Computed values

| Formula | Space group | System | Functional | Result |
|---|---|---|---|---|
| RhCoLa₂Sr₂ | No. 38 | m/n superlattice, m = 1, n = 1 | hybrid DFT (HSE06) | electronic density of states near the Fermi level (within about 0.4 eV) 0.688 states/eV per atom |
| SnCeO₄ | No. 129 | m/n superlattice, m = 2, n = 2 | MACE-MPA-0 (machine-learned potential) | atomic volume 12.4 Å³/atom |
| Mg2CoZn3 | R-3m | - | optPBE-vdW | calculated bandgap energy 0.00 eV |
| Cu2As2SeS | Pmc21 | 1 + 1 superlattice | LAK | electronic density of states near the Fermi level (within about 0.4 eV) 0.076 states/eV per atom |
| TiMoS2TeSe | P3m1 | 1 + 1 superlattice | r2SCAN+rVV10 | crystal density 5.446 g/cm³; average distance from each atom to its closest neighbor 2.498 Å; lattice parameter a 3.383 Å; c-axis lattice parameter 12.75 Å; average distance from Se to its 3 nearest neighbors 2.565 Å; average distance from Te to its 3 nearest neighbors 2.718 Å |
| Na2SiO3 | Cmc21 | - | DFT (LDA) | average electron effective mass 0.47 mₑ |
| LaCmCl₆ | No. 174 | - | PBEsol+U | maximum site-projected spin moment 6.856 μ_B |
| Si₂SnGe | No. 115 | m/n superlattice, m = 2, n = 2 | MACE-MPA-0 (machine-learned potential) | atomic volume 24.5 Å³/atom |